Compound	System	Method	Remark	Energy of the transition state with respect to a lone neutral passivated site and a free HCl molecule [eV]
germanium dangling bond with two Ge neighbors and one O neighbor, near the interface between Ge(001) and GeO2	0.9 Å into the Ge from interface 1, total charge 0, reaction: among the atoms of Ge-H + HCl, a step that breaks Ge-H and O-H and forms Ge-Cl and H-H	HSE06	one path at one site in one model; a more direct path may be much lower; not checked against measurements	1.85